Calculated properties

Al6P2As3Sb (space group Pmm2) was studied in DFT-r2SCAN, where its formation energy equals -0.58 eV per atom.

Ni6TiSi3Ge (space group Amm2, no. 38) was studied in r²SCAN-L (remark: doubtful: it includes the strain energy of another functional's geometry), where its formation energy equals -0.47 eV per atom.

Cs2SrZn2Se4 (space group C2/m) was studied in MACE-MPA-0+D3(BJ) (machine-learned potential), where its formation energy equals -1.23 eV per atom.

Within DFT-PBEsol, Ta3NbPt5 (space group Imm2, no. 44) is found to have a formation energy of -0.52 eV per atom.